bare Mo(110), C atom (in C8H13Pt; bonded to 3 H and Pt, and to 2 Mo of the surface) of the adsorbed product of the step Pt(MeCp)Me3 → Pt(MeCp)Me2* + Me*, coverage 0.89 per nm² / RPBE ΔSCF on r2SCAN+rVV10 geometries (remark: not checked against measurements; the product may have lower forms) / C 1s core-level shift with respect to C bound to 3 H and Pt in gaseous Pt(MeCp)Me3 after adding the adsorbate-free surface's work function -0.91 eV
(0001)-oriented α-Al2O3 with its surface hydroxylated to 15.3 bridging OH per nm², C atom (in C2H6Al; bonded to 3 H and Al; one of 2 alike) of the adsorbed product of the step O-SiMe3* + AlMe3 → O-AlMe2* + SiMe4 (earlier: SiMe3(NMe2) binds at O-H and loses NMe2 as HNMe2), coverage 0.73 per nm² / PBEsol ΔSCF on r2SCAN+rVV10 geometries (remark: not checked against measurements; the product may have lower forms) / C 1s XPS chemical shift vs. gas-phase Al(CH3)3 (its C bonded to 3 H and Al) -1.84 eV
bare (10-10) face of GaN, C atom (in C6H18HfN3; bonded to 3 H and N; one of 6 alike) of the adsorbed product of the step Hf(NMe2)4 → Hf(NMe2)3* + NMe2*, coverage 1.01 per nm² / r2SCAN ΔSCF on r2SCAN+rVV10 geometries (remark: not checked against measurements; the product may have lower forms) / C 1s ΔBE (ref.: C bound to 3 H and 1 N in gaseous Hf[N(CH3)2]4) 0.37 eV / initial-state C 1s CLS vs C bonded to 3 H and N in Hf(NMe2)4(g) 1.46 eV / final-state relaxation part of the C 1s chemical shift relative to C bonded to 3 H and one N in an isolated Hf(NMe2)4 molecule -1.09 eV
SiO2 (amorphous, Si-CH3 coverage 4.1 nm⁻²), C atom (in C3H6O; bonded to 3 H and C; one of 2 alike) of reacted acetone (turned into C4H9O (with CH3 from the slab, on Si)), coverage 0.69 per nm² / r2SCAN ΔSCF on r2SCAN+rVV10 geometries (remark: not checked against measurements; one small patch, and a learned potential made the glass; other products may be lower) / core-level C 1s binding-energy shift (relative to C bonded to 3 H and C in gaseous acetone) -1.24 eV / initial-state part of the C 1s shift (relative to C bonded to 3 H and C in gaseous acetone) -0.42 eV / final-state (screening) part of the C 1s shift (relative to C bonded to 3 H and C in gaseous acetone) -0.82 eV
0.25 ML O(hcp)/Ru(0001)-(2×2), C atom (bonded to 2 H and 2 C; one of 2 alike) of intact adsorbed (benzene)(1,3-cyclohexadiene)ruthenium, coverage 0.99 per nm² / PBEsol ΔSCF on r2SCAN+rVV10 geometries (remark: not checked against measurements; the hole is probably overscreened in this small cell) / core-level C 1s binding-energy shift (relative to C bonded to 2 H and 2 C in gaseous Ru(C6H6)(chd), after adding the adsorbate-free surface's work function) -0.24 eV
Ir(111), with a quarter layer of O in fcc hollows (2×2), C atom (in CO; bonded to O, and to O and Ir of the surface) of reacted dicobalt hexacarbonyl tert-butylacetylene (split into C10H10Co2O4 (on Ir), CO (on Ir and O) and CO2 (with O from the slab, with no bond to the surface)), coverage 0.98 per nm² / RPBE ΔSCF on r2SCAN+rVV10 geometries (remark: not checked against measurements; other products may be lower) / core-level C 1s binding-energy shift (relative to C bonded to O and Co in gaseous CCTBA, after adding the adsorbate-free surface's work function) -1.47 eV
amorphous HfO2 with a surface OH density of 6.7 nm⁻², C atom (bonded to 2 H, C and S) of intact adsorbed EtSH, coverage 0.84 per nm² / HSE06 ΔSCF on r2SCAN+rVV10 geometries (remark: not checked against measurements; one small patch, and a learned potential made the glass) / core-level C 1s binding-energy shift (relative to C bonded to 2 H, C and S in gaseous EtSH) -1.08 eV
dimerized Si(100) (2×1) with a monolayer of H, one on each dimer atom, C atom (in C7H10Ru; bonded to H, 2 C and Ru; one of 4 alike) of the adsorbed product of the step Si-H* + Ru(EtCp)(dmpd) → Si-Ru(EtCp)* + Hdmpd (dmpd = 2,4-dimethylpentadienyl), coverage 0.85 per nm² / r2SCAN ΔSCF on r2SCAN+rVV10 geometries (remark: not checked against measurements; the product may have lower forms) / core-level C 1s binding-energy shift (relative to C bonded to H, 2 C and Ru in gaseous Ru(EtCp)(dmpd), 1.42, 1.43 and 2.20 Å from its heavy neighbours) -0.10 eV / initial-state part of the C 1s shift (relative to C bonded to H, 2 C and Ru in gaseous Ru(EtCp)(dmpd), 1.42, 1.43 and 2.20 Å from its heavy neighbours) 1.32 eV / final-state (screening) part of the C 1s shift (relative to C bonded to H, 2 C and Ru in gaseous Ru(EtCp)(dmpd), 1.42, 1.43 and 2.20 Å from its heavy neighbours) -1.42 eV
4H-silicon carbide, P(Si)-H(i), 4H polytype, charge 0, on the Si site with 4 C at 1.89 to 1.90 Å, atom: C with 3 Si at 1.90 to 1.91 Å and 1 P at 1.98 Å, 2.0 Å from the defect / r2SCAN ΔSCF (remark: such values missed their lab check) / carbon 1s core-electron binding energy minus its value at the same site in the defect-free lattice 0.16 eV / C 1s core-level binding energy shift relative to the average over C sites in the perfect crystal 0.19 eV / C 1s initial-state CLS vs. the equivalent site in defect-free bulk 0.35 eV / final-state term of the C 1s CLS (referenced to the equivalent site in the defect-free bulk) -0.19 eV
β-Si3N4(0001) surface with 6.0 NH2 and 6.0 NH groups per nm², C atom (in C7H13HfN2; bonded to H, 2 C and Hf; one of 5 alike) of the adsorbed product of the step N-Hf(C5H5)(NMe2)2* + NH3 → N-Hf(C5H5)(NH2)(NMe2)* + HNMe2 (earlier: HfCp(NMe2)3 binds at N-H and loses NMe2 as HNMe2), coverage 0.67 per nm² / HSE06 ΔSCF on r2SCAN+rVV10 geometries (remark: not checked against measurements; the product may have lower forms) / C 1s binding energy shift relative to C bonded to H, 2 C and Hf in gas-phase HfCp(NMe2)3 -0.93 eV
bare W(110), C atom (bonded to 3 C and Ru; one of 2 alike) of intact adsorbed tricarbonyl(2,3-dimethylbutadiene)ruthenium, coverage 0.88 per nm² / r2SCAN ΔSCF on r2SCAN+rVV10 geometries (remark: not checked against measurements; at best metastable, as a reacted form is lower; a charge-transfer final state, so the main line may lie higher) / core-level C 1s binding-energy shift (relative to C bonded to 3 C and Ru in gaseous Ru(dmbd)(CO)3, after adding the adsorbate-free surface's work function) -1.15 eV / final-state (screening) part of the C 1s shift (relative to C bonded to 3 C and Ru in gaseous Ru(dmbd)(CO)3, after adding the adsorbate-free surface's work function) -1.93 eV